Simulation summary

Calculations on the (110) face of Sc2CrF8 (space group C2/m, #12) (10.2 Å thick layer) with PBEsol yield a surface energy of 0.58 J/m².
With PBEsol, we obtain for ScAlTa2O8 (space group P1, #1) a formation energy of -3.12 eV per atom.
Calculations on NbSi15N16O8 (space group P1, #1) with HISS yield a computed gap between filled and empty levels of 3.028 eV and a largest spin moment on one atom of 0.500 μB.
With revTPSS, we obtain for the (110) face of TiSnS4 (space group Imma, #74) (10.0 Å thick layer) (remark: doubtful: it includes the strain energy of another functional's geometry) a surface energy of 0.30 J/m².